Computed values

HSE06 on r2SCAN+rVV10 geometries gives gadolinium-doped HfO2 in the polar Pca2_1 phase, Gd on 6.25% of cation sites with compensating V_O on 1.56% of O sites ((111) film, in-plane biaxial strain 0%, a single quasi-random Hf30Gd2O63 configuration, best (lowest) unconstrained path found for reversing P in 32 f.u.) (remark: 4f levels left out) a computed bandgap energy (at the transition state) of 5.91 eV.
HSE06 on r2SCAN+rVV10 geometries gives magnesium-doped HfO2 in the polar Pca2_1 phase, Mg on 6.25% of cation sites with compensating V_O on 3.12% of O sites ((001) epitaxial film, biaxial strain of -2%, alloy modelled by one Hf30Mg2O62 SQS, spatially uniform switching by oxygen transit through the metal planes, via Pbcm) a computed bandgap energy (at the transition state) of 4.87 eV.